DFT results

a-C:H with 36 at.% H (modeled as C96H54), reaction C=C + NH3 → C(NH2)-CH of one molecule with one C=C bond, at one 1.36 Å bond picked for a low transition state, with the attacked C bonded to 3 C, and the double bond's other C to 3 C at angles of 117° and 124° to the bond, at the transition state
functional: r2SCAN+rVV10
remark: the glass is a bond-switching model
imaginary wavenumber ν̃‡ with the spectator glass atoms fixed: 1408 cm⁻¹
distance from the attacked C to the double bond's other C: 1.55 Å
distance between the attacked C and the N of the molecule: 1.53 Å
separation between the incoming molecule's N and the transferred H: 1.20 Å
distance from the double bond's other C to the transferred H: 1.61 Å

the reaction SiH3CH3* → SiH2CH3* + H* on Ni/Si-terminated NiSi(111) precovered with 1.9 Me-amd per nm², 1.54 nm² cell, Me-amd: N,N'-dimethylacetamidinate
functional: r2SCAN+rVV10//rev-vdW-DF2
remark: the same calculation in rev-vdW-DF2 missed its lab check on clean surfaces' barriers; the search may have missed a lower arrangement of the layer; the clean surface's cell may differ in width; it binds differently on the clean surface
ΔE_TS relative to the clean surface (gas-phase reference for both): 0.37 eV

ordered GeSe0.75S0.25 (No. 2), point defect Ru_{i}, ordered alloy
functional: DD-RSH-CAM
remark: a lower state may be missing; a charge may not be stable; this method missed its lab check on levels
ZPL (e⁻ capture at q = +1): 0.75 eV
lattice relaxation energy for electron capture by the +1 charge state: 0.25 eV
mean phonon energy ħω for electron capture at q = +1: 21 meV
lower limit of the Huang-Rhys parameter for electron capture at q = +1: 12.0
classical electron capture barrier ΔE_b (initial charge +1): 0.24 eV
emission peak energy for radiative electron capture in charge state +1: 0.49 eV

the reaction CH3N(CH3)CH2CH2NCH2* → CH3N(CH3)CH2CH2NCH* + H* on Al-terminated Ni2Al3(10-11)
functional: optB88-vdW//rev-vdW-DF2
remark: not checked against measurements
reaction energy at infinite separation of the adsorbed species: -0.27 eV